1. amorphous SiO2 with 4.1 OH per nm², reaction O-H* + Ta(NtBu)(NMe2)3 → O-Ta(NHtBu)(NMe2)3* (Ta(NtBu)(NMe2)3 = (tert-butylimido)tris(dimethylamido)tantalum) at a full inhibitor layer of (dimethylamino)trimethylsilane (bound by SiMe3(NMe2) + H* → SiC3H9* + C2H7N; 2.8 per nm²), 1.45 nm² cell, gas at 10 Pa: transition-state theory on optB88-vdW//r2SCAN+rVV10 (remark: not checked against measurements; one patch of a glass that a learned potential made; the product can fall back, so it assumes a further step that takes 1 s; the slab has a lower form; with estimated vibrations) lg(r_net / s⁻¹) per site, competing pathways excluded, T = 150 °C -29.6, lg(r_net / s⁻¹) per site, competing pathways excluded, T = 250 °C -27.3, lg(r_net / s⁻¹) per site, competing pathways excluded, T = 350 °C -25.7
2. bare TiN(100) slab, reaction [C2H6N]* + Ru(cymene)(chd) → [C2H6N]Ru(cymene)* + chd (Ru(cymene)(chd) = (1,3-cyclohexadiene)(p-cymene)ruthenium) at a full inhibitor layer of bis(dimethylamino)dimethylsilane (bound by SiMe2(NMe2)2 → SiC4H12N* + C2H6N*; 1.1 per nm²), less one molecule per cell,, slab cell with a surface area of 1.78 nm²: rev-vdW-DF2//r2SCAN+rVV10 (remark: not checked against measurements; from a constrained structure, not a true saddle; its electronic state is in doubt) TS energy relative to separated reactants 2.83 eV, activation energy E_a referenced to the adsorbed state 3.95 eV
3. bare W(110) surface, pentakis(dimethylamido)tantalum adsorbed on a full inhibitor layer of butanethiol (bound by BuSH → C4H9S* + ½ H2; 6.1 per nm²), slab cell with a surface area of 1.48 nm²: rev-vdW-DF2//r2SCAN+rVV10 (remark: not checked against measurements) adsorption energy for molecular (undissociated) adsorption, negative if favorable -0.48 eV
4. bare Cu(111) surface, reaction [C6H6N]* + TiI4 → I* + [C6H6N]TiI3 at a full inhibitor layer of aniline (bound by aniline → C6H6N* + ½ H2; 5.4 per nm²), in-plane cell area 1.48 nm², pressure of the gas 10 Pa: transition-state theory on r2SCAN+rVV10 (remark: not checked against measurements; a lower path may exist; from a constrained structure, not a true saddle; the final products' energy is unknown; with estimated vibrations) lg(r_net / s⁻¹) per site, competing pathways excluded, T = 250 °C -60.1, lg(r_net / s⁻¹) per site, competing pathways excluded, T = 400 °C -46.9, lg(r_net / s⁻¹) per site, competing pathways excluded, T = 550 °C -38.4
5. amorphous HfO2 with 6.7 OH per nm², reaction O-H* + ZnEt2 → O-ZnEt* + C2H6 (ZnEt2 = diethylzinc) at a full inhibitor layer of (dimethylamino)trimethylsilane (bound by SiMe3(NMe2) + H* → SiC3H9* + C2H7N; 2.5 per nm²), 1.19 nm² cell, gas at 10 Pa: transition-state theory on HSE06-D3(BJ)//r2SCAN+rVV10 (remark: not checked against measurements; one patch of a glass that a learned potential made; with estimated vibrations) lg(r_net / s⁻¹) per site, competing pathways excluded, T = 150 °C -0.4, lg(r_net / s⁻¹) per site, competing pathways excluded, T = 250 °C -0.7, lg(r_net / s⁻¹) per site, competing pathways excluded, T = 350 °C -0.9
6. amorphous MoO3 with 4.1 OH/nm² (model of the native oxide on Mo), bis(cyclopentadienyl)ruthenium adsorbed, slab cell with a surface area of 1.46 nm²: transition-state theory on optB88-vdW//r2SCAN+rVV10 (remark: not checked against measurements; a structure isn't fully relaxed; an electron probably moves on adsorption; its electronic state is in doubt; one patch of a glass that a learned potential made; the adsorbed molecule is an ion) activation energy for molecular desorption from the Arrhenius equation at 250 °C 1.06 eV, log10[k_des,mol (s⁻¹)] at 150 °C 3.1, log10[k_des,mol (s⁻¹)] at 250 °C 5.6, log10[k_des,mol (s⁻¹)] at 350 °C 7.2, log10[k_des,mol (s⁻¹)] at 450 °C 8.4
7. Si(100)-(2×1), with one H on each dimer atom, carrying the product of Mo(C6H6)2 → Mo(C6H6)* + C6H6, H2 adsorbed, slab cell with a surface area of 1.18 nm²: transition-state theory on rev-vdW-DF2//r2SCAN+rVV10 (remark: not checked against measurements; a bond of the adsorbed molecule is much longer than in the gas; the precursor's own reaction is doubtful) activation energy for molecular desorption from the Arrhenius equation at 250 °C 0.60 eV, log10[k_des,mol (s⁻¹)] at 150 °C 8.4, log10[k_des,mol (s⁻¹)] at 250 °C 9.8, log10[k_des,mol (s⁻¹)] at 350 °C 10.7, log10[k_des,mol (s⁻¹)] at 450 °C 11.3
8. bare Mo(110), Mo(CO)6 adsorbed on a full inhibitor layer of iodoethane (bound by EtI → C2H5* + I*; 2.6 per nm²), 1.54 nm² cell, gas at 10 Pa: transition-state theory on rev-vdW-DF2//r2SCAN+rVV10 (remark: not checked against measurements; it binds more strongly between the inhibitors; the inhibitors move aside, over an unknown barrier; with estimated vibrations) log₁₀ of the equilibrium fractional surface coverage of the undissociated molecule at 250 °C, reactions excluded -11.6
9. bare C54-TiSi2(001), reaction Ru(acac)3 → C15H20O6Ru* + H* (by C-H scission; Ru(acac)3 = tris(acetylacetonato)ruthenium), 1.57 nm² cell: r2SCAN+rVV10 (remark: this method missed its lab check on barriers; crowded by its periodic images; other bonds change too; the adsorbed molecule has a nearly broken bond; the slab has a lower form) activation energy E_a referenced to the adsorbed state 1.09 eV
10. non-crystalline Al2O3 with 7.2 surface OH groups per square nanometer, MoO2Cl2 adsorbed on a full inhibitor layer of butanoic acid (bound by nPrCOOH + OH* → C4H7O2* + H2O; 4.5 per nm²), less one molecule per cell,, slab cell with a surface area of 1.11 nm²: optB88-vdW//r2SCAN+rVV10 (remark: not checked against measurements; one patch of a glass that a learned potential made; the reference layer relaxed to a lower form; the slab has a lower form) adsorption energy for molecular (undissociated) adsorption, negative if favorable -1.31 eV
11. amorphous WO3 with 4.1 OH per nm² (a model of tungsten's native oxide), carrying the product of O-H* + Ru(cymene)(chd) → O-Ru(chd)(cymene·H)*, reaction Ru(chd)(cymene·H)* + H2 → Ru(cymene·H)(H2)* + chd, 1.46 nm² cell, gas at 10 Pa: transition-state theory on r2SCAN+rVV10 (remark: not checked against measurements; a higher saddle may lie on the way; a lower path may exist; an unconfirmed saddle; from a constrained structure, not a true saddle; one patch of a glass that a learned potential made; with estimated vibrations) lg(r_net / s⁻¹) per site, competing pathways excluded, T = 150 °C -10.1, lg(r_net / s⁻¹) per site, competing pathways excluded, T = 250 °C -7.3, lg(r_net / s⁻¹) per site, competing pathways excluded, T = 350 °C -5.5, lg(r_net / s⁻¹) per site, competing pathways excluded, T = 450 °C -4.1
12. NH2/NH-terminated amorphous Si3N4 (4.3 NH2/nm², 4.3 NH/nm²), reaction N-H* + Mn(EtCp)2 → N-Mn(EtCp)* + EtCpH (Mn(EtCp)2 = bis(ethylcyclopentadienyl)manganese), in-plane cell area 1.16 nm², pressure of the gas 10 Pa: transition-state theory on optB88-vdW//r2SCAN+rVV10 (remark: not checked against measurements; includes a change of spin, on which the methods differ by about 1 eV; its edge-sharing tetrahedra may be unusually reactive; one patch of a glass that a learned potential made; the slab has a lower form) E_A (Arrhenius) for volatile product desorption at 250 °C 0.83 eV
13. hydroxylated hexagonal La2O3(0001) (10.0 OH/nm²), reaction MoO2Cl2 → MoO2Cl* + Cl*, slab cell with a surface area of 1.20 nm²: ωB97M-V//r2SCAN+rVV10 (remark: not checked against measurements; other bonds change too; the product is barely a minimum; the slab has a lower form; the surface has many forms, and lower ones may exist) reaction energy from the separated reactants to the adsorbed products -2.99 eV
14. bare TaN(100) (cubic, distorted), inhibitor layer of 3-hexyne (bound by hexyne → C6H9* + ½ H2), slab cell with a surface area of 1.54 nm²: optB88-vdW//r2SCAN+rVV10 (remark: r2SCAN+rVV10 missed its lab check on layers' densities and losses; its electronic state is in doubt) saturation density of molecules, until sites are exhausted or further molecules bind over 1.5 eV more weakly than the first 3.2 molecules per nm²
15. bare Ru(0001) surface, dicarbonyl(cyclopentadienyl)cobalt adsorbed on a full inhibitor layer of acetic acid (bound by AcOH → C2H3O2* + ½ H2; 7.6 per nm²), in-plane cell area 1.57 nm², pressure of the gas 10 Pa: transition-state theory on r2SCAN+rVV10 (remark: not checked against measurements; with estimated vibrations) log₁₀ of the equilibrium fractional surface coverage of the undissociated molecule at 250 °C, reactions excluded -9.5
16. non-crystalline TiO2 with 4.1 surface OH groups per square nanometer, TiCl4 adsorbed on a full inhibitor layer of acetylacetone (enol) (bound by Hacac + OH* → C5H7O2* + H2O; 2.0 per nm²), slab cell with a surface area of 1.46 nm²: transition-state theory on ωB97M-V//r2SCAN+rVV10 (remark: not checked against measurements; one patch of a glass that a learned potential made; with estimated vibrations) activation energy for molecular desorption from the Arrhenius equation at 250 °C 1.25 eV, log10[k_des,mol (s⁻¹)] at 150 °C 2.7, log10[k_des,mol (s⁻¹)] at 250 °C 5.5, log10[k_des,mol (s⁻¹)] at 350 °C 7.5